Computed values

Compound & System & Functional & Remark & Result \\
\hline
C dangling bond (backed by three C, a C on a Si site of the top layer) with added NH2 near the interface of SiO2 on the polar faces of 4H-SiC (model 4) & 1.1 Å into the 4H-SiC from interface 1, the Si face, (0001), of 4H-SiC against SiO2 & HSE & one site in one model; the site was built around H, so may be tight; a lower structure may be missing; its depth differs with its charge; not checked against measurements & binding energy with respect to a gas-phase NH2 radical, positive when bound, with charge q = 0 before and after 3.19 eV; binding energy (positive if bound) relative to a free NH2 radical (Fermi level at mid-gap of 4H-SiC) 3.19 eV; binding energy (positive if bound) relative to a free NH2 radical (Fermi level at the CBM of 4H-SiC) 3.19 eV \\
•Ge(Ge)_3 with added NH2 near the interface between GeO2 and Ge(001) & 1.4 Å into the Ge from interface 2 & HISS & one site in one model; the site was built around H, so may be tight; a lower structure may be missing; the passivant also bonds to other atoms; its depth differs with its charge; not checked against measurements & binding energy with respect to a gas-phase NH2 radical, positive when bound, with charge q = 0 before and after 2.89 eV; binding energy relative to the gas-phase NH2 radical (positive when bound), Fermi energy at the VBM of Ge 2.89 eV; E_bind (gas-phase NH2 radical reference, >0 = bound), EF at midgap of Ge 2.78 eV; NH2 binding energy vs. the free radical, positive when bound, EF at the Ge CBM 2.32 eV \\
a Ge dangling bond (backed by two Si and one Ge) with added NH2 near the interface of SiO2 on relaxed Si0.25Ge0.75(001) & 1.4 Å into the Si0.25Ge0.75 from interface 1 & HSE & one site in one model; the site was built around H, so may be tight; a lower structure may be missing; the passivant also bonds to other atoms; its depth differs with its charge; not checked against measurements & binding energy with respect to a gas-phase NH2 radical, positive when bound, with charge q = 0 before and after 2.70 eV; Eb(NH2) relative to the isolated NH2 radical, Eb > 0 if bound, EF = EV of Si0.25Ge0.75 2.70 eV; binding energy (positive if bound) relative to a free NH2 radical, Fermi level at mid-gap of Si0.25Ge0.75 2.70 eV; NH2 removal energy to a free NH2 radical with EF at the Si0.25Ge0.75 conduction-band minimum 2.38 eV \\
Si dangling bond (backed by two O and one Si) with added NH2 near the interface of SiO2 on Si(001) (model 2) & 0.9 Å into the amorphous SiO2 from interface 1 & HSE & one site in one model; the defect moves or rebonds away from this site; the site was built around H, so may be tight; a lower structure may be missing; its depth differs with its charge; not checked against measurements & binding energy relative to the gas-phase NH2 radical (positive when bound), Fermi energy at the VBM of Si 2.57 eV; E_bind (gas-phase NH2 radical reference, >0 = bound), EF at midgap of Si 3.13 eV; NH2 binding energy vs. the free radical, positive when bound, EF at the Si CBM 3.70 eV \\
an As dangling bond (backed by two Ga and one Al) with added NH2 near the interface of Al2O3 on As-terminated GaAs(001) & 1.0 Å into the GaAs from interface 2, the lower As-terminated (001) face of GaAs against Al2O3 & r²SCAN & one site in one model; the site was built around H, so may be tight; a lower structure may be missing; the passivant also bonds to other atoms; not checked against measurements & Eb(NH2) relative to the isolated NH2 radical, Eb > 0 if bound, EF = EV of GaAs 2.15 eV; binding energy (positive if bound) relative to a free NH2 radical, Fermi level at mid-gap of GaAs 2.57 eV; NH2 removal energy to a free NH2 radical with EF at the GaAs conduction-band minimum 2.87 eV \\